{"formula": "MnFeBr4", "case": "two-dimensional crystal, on the lattice of MnFeCl4", "xc": "GGA-PBE", "DOS(EF) [states/eV per atom]": 0.859, "spin polarisation in the vicinity of the Fermi level [%]": -100, "maximum local spin moment [μ_B]": 4.463}
{"formula": "indium monosulfide", "sg": "Fm-3m", "xc": "GGA-PBEsol", "DOS(EF) [states/eV per atom]": 0.527, "average vF [10⁵ m/s]": 7.557, "isotropic shear modulus μ (Hill approximation) [GPa]": 14.85, "Young's modulus (Voigt–Reuss–Hill average) [GPa]": 41.52, "relative energy E_rel (reference: Pnnm structure) [meV atom⁻¹]": 83.27, "ν_VRH": 0.398}
{"formula": "MnCoF4", "sg": "Cmmm", "xc": "GGA-PBE", "DOS(EF) [states/eV per atom]": 1.295, "spin polarisation in the vicinity of the Fermi level [%]": 100, "maximum local spin moment [μ_B]": 4.318}
{"formula": "MoReS4", "sg": "P-6m2", "xc": "LDA", "DOS(EF) [states/eV per atom]": 0.890}
{"formula": "Ni4GeSi3", "sg": "Pm", "case": "at 4 GPa", "xc": "GGA-PBE", "remark": "doubtful", "DOS(EF) [states/eV per atom]": 0.246}
{"formula": "TiInN2", "sg": "P4/mmm", "case": "on the lattice of HfTiN2", "xc": "GGA-PBEsol", "DOS(EF) [states/eV per atom]": 0.375, "average vF [10⁵ m/s]": 4.768, "isotropic shear modulus μ (Hill approximation) [GPa]": 127.5, "Young's modulus (Voigt–Reuss–Hill average) [GPa]": 332.6, "elastic stiffness coefficient c11 [GPa]": 454.1, "elastic stiffness coefficient c12 [GPa]": 177.6}
{"formula": "Heusler MgNi2In", "sg": "Fm-3m", "case": "-1.5% biaxial strain in the (001) plane", "xc": "GGA-PBEsol", "DOS(EF) [states/eV per atom]": 0.610, "average vF [10⁵ m/s]": 5.791}
{"formula": "TiCr3O6", "sg": "R3", "xc": "r²SCAN", "DOS(EF) [states/eV per atom]": 0.240, "spin polarisation in the vicinity of the Fermi level [%]": -100, "maximum local spin moment [μ_B]": 2.815}